Calculated properties

TiGeTe6 (space group C2/m), sheet, 1 layer by r2SCAN+D3(BJ) => mean distance to the nearest neighbour 2.782 Å, height between the outermost atoms 4.582 Å, lattice constant a 3.917 Å, lattice constant b 17.65 Å
In5 Sn6 (space group C2/m, no. 12), (100)-oriented surface, 9.1 Å thick by PBEsol => mean distance to the nearest neighbour 3.059 Å, distance between the film's outermost nuclei 8.160 Å, shortest distance between two atoms 2.961 Å
Al2 In3 N2 P3 (space group R3m, no. 160), (11-20)-oriented surface, 5.7 Å thick by r2SCAN => mean distance to the nearest neighbour 2.177 Å, distance between the film's outermost nuclei 4.764 Å, shortest distance between two atoms 1.789 Å
Ag1 Au1 (space group P-3m1, no. 164), (0001)-oriented surface, 9.5 Å thick by r2SCAN => mean distance to the nearest neighbour 2.876 Å, distance between the film's outermost nuclei 7.179 Å, shortest distance between two atoms 2.872 Å
C6 Li1 (space group P6/mmm, no. 191), (10-10)-oriented surface, 11.2 Å thick by r2SCAN => mean distance to the nearest neighbour 1.510 Å, distance between the film's outermost nuclei 9.820 Å, shortest distance between two atoms 1.289 Å
Ca2 Cu2 Ga1 (space group Immm, no. 71), (100)-oriented surface, 8.5 Å thick by r2SCAN => mean distance to the nearest neighbour 2.676 Å, distance between the film's outermost nuclei 6.674 Å, shortest distance between two atoms 2.444 Å
Au1 Cl6 Cu1 Rb2 (space group I4/mmm, no. 139), (100)-oriented surface, 3.5 Å thick by HSE06 => mean distance to the nearest neighbour 2.461 Å, distance between the film's outermost nuclei 3.224 Å, shortest distance between two atoms 2.098 Å
Al3 As1 Ga2 P4 (space group Imm2, no. 44), (010)-oriented surface, 3.9 Å thick by HSE06 => mean distance to the nearest neighbour 2.298 Å, distance between the film's outermost nuclei 3.318 Å, shortest distance between two atoms 2.280 Å